Relaxed structures from a DFT study of an O vacancy near the interface of Al2O3 on In-terminated InP(001)

They can include metastable forms and reference structures, such as a clean host or a free molecule. Learned potentials proposed many of the starting structures, and made any amorphous part.

A periodic cell (Al116H4In112O195P96, charge +2), relaxed in HSE06:
523
Lattice="11.8136 11.8136 0 -11.8136 11.8136 0 0.3338 0.4991 31.6408" pbc="T T T"
In -5.397 5.635 0.001
In -11.402 12.025 0.037
In -5.421 17.581 0.018
O -3.957 10.811 0.109
In 2.69 3.382 0.23
In -0.31 6.309 0.161
In 0.456 11.846 0.174
In -2.846 14.896 0.199
In 0.365 17.712 0.279
In -2.752 3.102 0.366
In 6.131 11.74 0.418
In -5.752 11.838 0.445
In 2.894 14.799 0.353
In -8.896 9.119 0.932
In -2.94 9.201 0.94
In 9.08 9.187 0.876
In 2.95 9.062 1.059
P 4.505 4.766 1.569
P 4.559 16.423 1.564
P 7.472 13.475 1.724
P -4.408 13.583 1.718
P -1.415 16.451 1.671
P -4.361 19.268 1.743
P 1.514 1.741 1.801
P -1.468 4.714 1.802
P -4.542 7.434 1.763
P 1.351 7.396 1.876
P -1.224 10.718 1.923
P 10.683 10.765 1.903
P 1.541 13.38 1.933
P -7.278 10.623 2.03
P 1.506 19.224 1.962
P 4.608 10.585 2.065
In -2.868 12.116 3.241
In 0.029 14.957 3.219
In 5.957 14.977 3.18
In -5.919 15.092 3.151
In -2.872 17.868 3.248
In 0.043 3.202 3.252
In -2.992 6.1 3.302
In 3.066 6.069 3.252
In 6.069 8.934 3.346
In 9.007 12.059 3.286
In 3.178 17.822 3.275
In -5.854 8.978 3.366
In 0.039 9.072 3.358
In -8.852 12.159 3.354
In 0.069 20.908 3.37
In 3.026 12.044 3.461
P 1.566 4.625 4.734
P 7.527 10.524 4.723
P -4.329 10.551 4.692
P -7.282 13.588 4.732
P -4.386 16.439 4.716
P 1.583 16.398 4.691
P -1.414 19.365 4.741
P -1.415 1.758 4.78
P -4.421 4.595 4.757
P -7.337 7.553 4.821
P -1.47 7.57 4.757
P 4.475 7.571 4.77
P 1.56 10.497 4.834
P -10.227 10.56 4.798
P 4.565 13.54 4.783
P -1.436 13.558 4.773
In 0.061 0.235 6.221
In 3.026 3.179 6.241
In 0.071 6.114 6.197
In 5.984 6.104 6.219
In -2.896 9.089 6.226
In 8.958 9.054 6.234
In -5.825 12.035 6.171
In 0.046 12.036 6.212
In 6.028 11.998 6.209
In -2.918 15.002 6.238
In 3.027 14.97 6.237
In 0.118 17.905 6.181
In -2.909 3.18 6.257
In -5.833 6.09 6.267
In -8.789 9.079 6.278
In 3.043 9.051 6.287
P 1.547 1.698 7.7
P -1.409 4.658 7.696
P 4.501 4.652 7.703
P -4.368 7.61 7.702
P 1.53 7.582 7.706
P 7.449 7.6 7.688
P -7.293 10.576 7.691
P -1.421 10.559 7.692
P 4.524 10.558 7.702
P 10.412 10.555 7.693
P -4.375 13.499 7.694
P 1.538 13.498 7.691
P 7.455 13.489 7.718
P 4.483 16.449 7.72
P -1.399 16.471 7.674
P 1.535 19.402 7.702
In 0.062 3.173 9.169
In -2.875 6.144 9.166
In 3.019 6.118 9.171
In -5.843 9.087 9.176
In 0.052 9.079 9.158
In 5.979 9.072 9.177
In -8.791 12.035 9.169
In -2.889 12.034 9.169
In 3.02 12.028 9.162
In 8.939 12.019 9.182
In -5.841 14.988 9.168
In 0.059 14.983 9.157
In 5.971 14.977 9.177
In -2.87 17.949 9.152
In 3.016 17.936 9.177
In 0.058 20.889 9.169
P -1.403 1.691 10.65
P -4.362 4.668 10.627
P 1.522 4.671 10.64
P 4.501 7.585 10.643
P 7.451 10.549 10.648
P -4.362 10.558 10.645
P 1.514 10.568 10.628
P -7.326 13.527 10.639
P -1.407 13.507 10.642
P 4.479 13.516 10.639
P -4.356 16.483 10.623
P 1.512 16.485 10.636
P 4.501 19.404 10.644
P 1.519 22.382 10.634
P -1.403 7.606 10.652
P -1.411 19.416 10.651
In -2.876 3.201 12.086
In 2.999 3.197 12.089
In -5.818 6.136 12.133
In 0.063 6.135 12.145
In 5.996 6.132 12.131
In -2.891 9.073 12.108
In 2.973 9.053 12.056
In 8.912 9.062 12.116
In 0.053 12.031 12.143
In -5.818 12.073 12.095
In 5.986 12.06 12.094
In -2.872 15.018 12.085
In 2.99 15.005 12.082
In 0.054 17.947 12.144
In 2.977 20.868 12.063
In 11.868 12.03 12.15
P -7.342 10.546 13.463
P 4.456 10.543 13.468
P 1.509 1.769 13.583
P -1.408 4.64 13.612
P 4.492 4.646 13.575
P -4.31 7.583 13.626
P 1.525 7.634 13.621
P 7.486 7.581 13.638
P -1.457 10.549 13.608
P 10.344 10.55 13.604
P -4.344 13.575 13.561
P 1.502 13.582 13.583
P 7.455 13.57 13.555
P -1.415 16.457 13.619
P 4.482 16.457 13.563
P 1.516 19.45 13.618
In -5.812 9.176 14.938
In -8.773 12.055 14.898
In 3.026 12.052 14.909
In 3.01 6.11 15.032
In 5.965 9.161 14.95
In 8.895 12.093 15.046
In 5.937 14.983 15.048
In 2.997 17.914 15.018
In 0.029 3.19 15.146
In -2.851 6.073 15.139
In -0.036 9.036 15.102
In -2.891 12.104 15.051
In -5.859 14.989 15.057
In 0.027 15.005 15.148
In -2.867 17.882 15.147
In -0.048 20.856 15.094
P 4.591 7.586 16.441
P 1.404 10.744 16.38
P 7.229 10.781 16.448
P -7.169 13.289 16.44
P 4.608 19.396 16.384
P 1.401 22.564 16.357
P -4.534 10.773 16.452
P 4.612 13.308 16.453
P 1.564 4.688 16.572
P -1.413 13.472 16.638
P 10.383 13.468 16.618
P -4.385 16.394 16.629
P 7.424 16.395 16.596
P 1.543 16.519 16.573
P -1.321 7.447 16.713
P -1.354 19.291 16.706
In 2.967 20.92 17.384
In -3.004 9.11 17.509
In 2.94 9.104 17.457
In 8.76 9.127 17.507
In -8.771 14.744 17.642
In 3.003 14.761 17.66
In -5.508 6.439 17.902
In 6.311 6.435 17.946
In 0.302 0.471 18.131
In -2.985 14.799 18.149
In 8.808 14.805 18.117
In 0.311 12.271 18.164
O 1.504 19.748 18.324
In 0.455 6.158 18.412
O 1.455 7.949 18.377
In -5.77 12.184 18.433
In 5.984 12.179 18.445
In 0.392 18.005 18.386
O -4.552 8.118 18.558
O 7.272 8.108 18.608
O 1.487 2.045 18.77
O 1.498 13.837 18.82
O 7.702 13.248 19.115
O -9.117 10.15 19.247
O -4.064 13.231 19.152
O -7.407 15.145 19.153
O 4.366 15.125 19.188
H -2.232 4.03 19.261
O 2.646 10.133 19.314
O -3.193 10.219 19.337
O 8.571 10.262 19.315
H -2.233 15.849 19.296
O 3.449 17.856 19.608
O 3.328 6.001 19.668
O -7.498 12.518 19.748
Al 1.31 20.847 19.66
Al 1.263 8.998 19.757
O -6.189 10.276 19.784
O 5.593 10.254 19.826
O 4.27 12.496 19.782
O 0.649 16.408 19.846
O 0.648 4.619 19.894
Al -4.693 9.317 19.863
Al 7.1 9.304 19.908
O 6.1 17.585 19.909
O -0.389 21.174 19.926
Al 4.545 4.835 19.994
O -0.436 9.352 20.028
O 11.484 11.797 20.048
Al 4.589 16.635 19.987
O -5.787 17.637 19.951
O -0.323 11.792 20.075
Al 1.087 2.943 20.22
Al 10.063 10.642 20.262
Al -1.753 10.652 20.328
Al 3.926 10.844 20.33
Al -7.851 10.866 20.276
Al 1.083 14.751 20.258
O -0.186 18.739 20.531
O -0.153 6.965 20.651
Al -7.456 14.068 20.732
Al 4.27 14.064 20.755
Al 7.899 13.26 20.908
O -0.449 2.478 20.979
Al -3.885 13.252 20.963
O -0.441 14.284 21.046
Al 3.062 18.668 21.046
O 2.217 20.17 21.04
Al 3.015 6.82 21.134
O 2.207 8.343 21.114
O -5.59 14.022 21.137
O 6.164 14.031 21.108
O 2.558 2.955 21.216
O -4.646 8.25 21.317
O -2.332 12.269 21.331
O 9.462 12.26 21.283
O 2.543 14.824 21.272
Al 0.398 17.323 21.316
Al 0.384 5.513 21.38
Al -5.556 6.728 21.41
O 7.1 8.223 21.396
Al -0.873 20.13 21.412
Al 6.133 6.703 21.512
Al -0.913 8.345 21.525
O -2.288 21.257 21.47
O -2.298 9.574 21.649
O -7.1 15.853 21.587
O 4.701 15.917 21.629
Al 11.329 12.612 21.718
O -3.314 14.893 21.721
O 8.479 14.883 21.65
Al -0.484 12.586 21.755
O -8.693 10.695 21.94
O 3.107 10.68 22.001
O 2.059 17.526 22.005
O 4.6 18.936 21.995
Al -1.609 3.265 22.095
O 2.048 5.658 22.128
O 4.479 6.914 22.116
O -4.553 11.98 22.149
O 7.242 12.022 22.124
Al -5.145 15.509 22.137
Al 6.638 15.519 22.075
Al -1.588 15.084 22.162
O -7.575 13.019 22.334
O -0.957 4.895 22.38
O 4.194 13.033 22.354
O -0.901 16.718 22.374
O -10.636 12.751 22.514
O 6.912 17.274 22.471
Al 2.077 21.132 22.532
Al 3.02 4.096 22.578
Al 2.088 9.277 22.634
O 1.16 12.755 22.556
Al 3.017 16.052 22.616
O -4.918 17.296 22.565
Al -3.362 20.365 22.606
O 0.285 20.881 22.59
O -2.057 7.382 22.659
Al -3.43 8.577 22.684
O 0.269 9.05 22.708
O -1.899 19.223 22.71
Al -5.904 12.909 22.81
Al 5.883 12.968 22.753
Al -9.013 12.192 22.947
Al -2.921 11.501 23.013
Al 8.883 11.603 22.965
Al 2.775 12.178 22.994
O 10.777 11.497 23.144
O -1.026 11.478 23.203
O -0.901 2.353 23.441
O 6.455 14.559 23.538
Al -1.632 6.003 23.637
O -0.9 14.232 23.55
O -5.364 14.51 23.587
O 8.56 10.004 23.73
Al -1.522 17.798 23.665
Al 4.101 18.784 23.721
O 2.842 20.016 23.732
O 1.565 3.739 23.75
O 2.833 8.115 23.773
O 1.632 15.575 23.84
O 4.017 17.01 23.845
Al 0.961 2.062 23.93
O 4.108 4.781 23.865
Al 3.783 6.587 23.933
O -3.409 9.958 23.876
Al -0.151 22.028 23.87
O -4.429 7.673 23.974
Al -0.121 10.23 23.994
Al 0.942 13.881 23.984
O 8.754 12.991 24.137
O -4.043 19.56 24.127
Al -4.524 5.939 24.161
O -3.04 12.919 24.171
O 1.642 22.194 24.156
O 1.7 10.32 24.253
Al -4.579 17.885 24.251
O -2.95 5.117 24.429
O 6.061 12.329 24.509
O -9.092 13.055 24.521
O -2.883 17.035 24.484
O -0.186 6.361 24.593
O -5.724 12.252 24.588
O 2.661 13.062 24.555
Al 7.25 13.614 24.747
O -0.022 18.079 24.671
Al 1.117 5.124 24.836
O 5.314 6.938 24.766
Al -4.543 13.549 24.796
Al -1.612 13.486 25.147
Al 10.226 13.531 25.067
Al 1.206 16.803 25.088
Al -3.03 20.717 25.133
Al 2.281 8.934 25.243
Al 2.368 20.939 25.159
Al -3.853 8.925 25.298
O 4.847 18.925 25.29
O -0.961 21.319 25.294
O 0.184 1.485 25.408
O 2.549 5.976 25.356
O -0.927 9.566 25.415
O 0.155 13.198 25.436
Al -6.82 16.389 25.372
O -5.081 16.648 25.418
O 6.547 16.766 25.401
Al 4.645 17.071 25.585
O -2.527 7.545 25.717
O -5.583 9.57 25.7
Al -0.57 7.773 25.859
O 6.164 9.699 25.874
Al 5.875 11.395 25.95
Al -3.394 15.968 25.932
Al 8.344 15.962 25.934
O 2.649 17.349 25.932
O -2.18 19.303 25.923
Al -0.334 19.427 25.941
O -1.756 3.339 25.99
Al 5.285 8.193 25.993
Al -8.201 13.277 26.047
Al -5.808 11.283 26.083
Al 3.46 13.284 26.107
O -7.275 14.838 26.131
O -1.725 15.149 26.104
O -4.095 14.334 26.245
O 7.627 14.325 26.279
O 4.004 15.018 26.286
O 1.283 20.126 26.349
O 0.945 4.326 26.421
O 1.123 8.315 26.381
O 3.606 8.696 26.354
O -8.243 9.354 26.359
O 9.668 12.326 26.419
O -2.175 12.298 26.535
Al -6.634 8.396 26.602
O 8.596 9.784 26.638
O 0.911 15.755 26.567
O 4.415 11.93 26.677
Al 10.24 10.608 26.807
O -7.273 11.961 26.777
O -3.306 9.688 26.889
Al -1.65 10.516 26.887
Al 0.683 1.034 27.003
O 4.461 5.407 26.972
Al 2.55 5.138 27.096
Al 0.594 12.808 27.057
Al 2.623 16.017 27.091
Al -0.488 3.628 27.213
O -0.837 6.573 27.197
Al -2.601 6.661 27.241
O 0.157 23.038 27.222
O -5.177 7.374 27.306
O 6.425 7.652 27.302
O 0.136 11.179 27.288
O 6.891 11.937 27.348
O -9.489 13.315 27.299
O -0.488 18.175 27.271
O 2.232 13.282 27.409
Al -0.588 15.408 27.436
O 4.686 17.087 27.386
Al -2.314 18.349 27.354
O -3.237 5.027 27.485
O -4.932 12.091 27.46
Al 8.359 13.014 27.512
O -3.257 16.916 27.484
Al 7.07 9.458 27.576
Al -3.459 13.134 27.625
Al 2.51 20.472 27.655
Al 2.51 8.095 27.76
Al -7.066 15.552 27.884
O -0.343 2.048 28.029
O 1.844 6.443 28.084
Al 4.868 15.397 28.074
Al -4.216 8.826 28.233
O -0.392 13.8 28.173
O 3.892 19.58 28.218
O 3.007 3.866 28.322
Al 5.481 6.423 28.293
Al 5.948 17.884 28.302
O -1.13 21.303 28.26
O -1.118 9.429 28.437
O -5.926 9.453 28.401
Al 0.19 6.171 28.538
O 5.592 9.998 28.535
Al -6.492 12.306 28.534
O 4.062 7.57 28.589
Al 5.259 11.951 28.55
O 4.854 13.739 28.556
O -3.035 7.436 28.717
O -6.967 14.01 28.664
O 8.85 14.375 28.729
O 3.095 15.502 28.7
O -5.733 16.544 28.655
O -0.234 4.473 28.796
Al 0.313 10.338 28.797
O -3.379 14.536 28.764
O 6.365 16.172 28.81
O 1.904 9.5 28.88
O 9.125 12.009 28.943
Al -8.811 13.837 28.931
O 1.827 21.608 28.853
Al 0.177 22.327 28.851
Al 3.037 13.612 29.048
Al 8.095 15.93 29.01
Al -4.036 16.101 28.969
Al -0.395 18.047 29.025
O -2.106 18.795 29.043
O -2.678 12.169 29.098
O -0.333 16.25 29.058
O 8.039 9.458 29.178
O -8.172 12.062 29.341
O 3.583 11.875 29.377
Al 10.391 13.239 29.358
Al -6.868 8.427 29.464
Al -1.195 12.966 29.538
Al -2.176 20.517 29.453
Al 5.1 8.627 29.553
Al -1.87 8.389 29.694
O -3.502 9.537 29.73
O -0.372 7.146 29.814
O -5.981 6.927 29.908
O 6.091 7.196 29.936
Al 7.922 11.112 29.862
O 11.587 11.876 29.905
Al 2.925 10.436 30.028
Al -8.864 10.642 29.974
Al -3.839 11.213 30.002
O -0.097 11.626 29.982
O -5.465 11.965 30.024
O 6.412 12.039 29.995
O 0.717 18.822 30.009
O 1.672 2.23 30.124
Al 0.489 3.549 30.162
O 1.673 13.824 30.224
Al 0.545 15.191 30.287
O -7.775 9.37 30.6
O -0.983 2.58 30.749
O -3.586 4.785 30.682
O -3.779 16.647 30.672
O 4.116 9.35 30.766
O -0.951 14.228 30.837
H -7.63 14.987 30.791
H 4.353 14.4 30.997
O -1.435 20.731 30.954
O 1.202 4.8 31.186
O -1.523 8.438 31.432
O -9.736 10.941 31.448
O 1.43 16.278 31.363
O 2.063 10.765 31.506
O 8.138 11.042 31.594
